DFT results

[DFT-r2SCAN] MgNiH₂ (space group P4/mmm): density = 4.19 g/cm³, energy above competing phases = 58 meV/atom, cohesive energy = 2.96 eV/atom, states at Fermi level = 0.17 per eV per atom
[r²SCAN+rVV10] CuTiO₂(TeO₃) (space group P2₁/c): density = 5.62 g/cm³, cohesive energy = 5.08 eV/atom
[DFT-r2SCAN] Ti₄MnInGa₂ (space group Pmmm): density = 6.26 g/cm³, cohesive energy = 4.09 eV/atom, states at Fermi level = 0.75 per eV per atom
[r²SCAN+rVV10] Mg₃Sb₂ (space group I4̄2d), nonmagnetic calculation: density = 3.60 g/cm³, cohesive energy = 2.69 eV/atom [observed: Mg3Sb2 (P-3m1): density = 3.99 g/cm³]